{"compound": "4H-SiC", "system": "defect pair of substitutional Ga on the Si site and substitutional N on the C site", "method": "HSE06", "E_b (Fermi level at the valence band maximum, energy released on pairing) [eV]": 0.73, "E_b (Fermi level in the middle of the gap, energy released on pairing) [eV]": 0.96, "E_b (Fermi level at the conduction band minimum, energy released on pairing) [eV]": 0.96, "E_b (neutral defects, energy released on pairing) [eV]": 3.87}
{"compound": "corundum (Al2O3)", "system": "defect pair of substitutional F on the O site and an O interstitial", "method": "r2SCAN", "remark": "the host may rearrange around F_O–O_i(+2)", "E_b (F_O⁺ + O_i⁺ -> (F_O-O_i)²⁺, energy released on pairing) [eV]": 0.07}
{"compound": "beta-Si3N4", "space_group": "P63/m", "system": "Hf on Si's site next to Si on N's site", "method": "HSE06", "remark": "some electrons of Hf_Si–Si_N(-3) may be the host's own; some electrons of Hf_Si(-2) may be the host's own", "E_b (Hf_Si²⁻ + Si_N⁻ -> (Hf_Si-Si_N)³⁻, energy released on pairing) [eV]": -0.04}
{"compound": "c-Si", "system": "defect pair of a C substitutional and a Li interstitial", "method": "r2SCAN", "E_b (C_Si⁰ + Li_i⁺ -> (C_Si-Li_i)⁺, energy released on pairing) [eV]": -0.19}
{"compound": "h-BN", "space_group": "P63/mmc", "system": "vacancy of B next to interstitial H", "method": "HSE06", "remark": "v_B can rearrange into a lower defect", "E_b (v_B⁻ + H_i⁺ -> (v_B-H_i)⁰, energy released on pairing) [eV]": 3.50, "E_b (v_B⁻ + H_i⁰ -> (v_B-H_i)⁻, energy released on pairing) [eV]": 5.42, "E_b (v_B⁻ + H_i⁻ -> (v_B-H_i)²⁻, energy released on pairing) [eV]": 4.26}
{"compound": "hexagonal GaN", "system": "defect pair of substitutional C on the Ga site and substitutional Zn on the Ga site", "method": "HSE06", "E_b (C_Ga⁺ + Zn_Ga⁰ -> (C_Ga-Zn_Ga)⁺, energy released on pairing) [eV]": 1.30, "E_b (C_Ga⁺ + Zn_Ga⁻ -> (C_Ga-Zn_Ga)⁰, energy released on pairing) [eV]": 0.65}
{"compound": "ferroelectric orthorhombic HfO2", "system": "defect pair of substitutional Al on the Hf site and substitutional Sr on the Hf site", "method": "HSE06", "remark": "the host may rearrange around Al_Hf–Sr_Hf(+3); the host may rearrange around Al_Hf(+1); the host may rearrange around Sr_Hf(+2)", "E_b (Fermi level at the host's own trapped hole's level, energy released on pairing) [eV]": 0.82}
{"compound": "β-Ga2O3", "space_group": "#12", "system": "defect pair of substitutional Hf on the Ga site and substitutional N on the O site", "method": "r2SCAN", "E_b (Hf_Ga⁺ + N_O²⁺ -> (Hf_Ga-N_O)³⁺, energy released on pairing) [eV]": -0.90, "E_b (Hf_Ga⁺ + N_O⁺ -> (Hf_Ga-N_O)²⁺, energy released on pairing) [eV]": -0.61, "E_b (Hf_Ga⁺ + N_O⁰ -> (Hf_Ga-N_O)⁺, energy released on pairing) [eV]": -0.35, "E_b (Hf_Ga⁺ + N_O⁻ -> (Hf_Ga-N_O)⁰, energy released on pairing) [eV]": 0.42}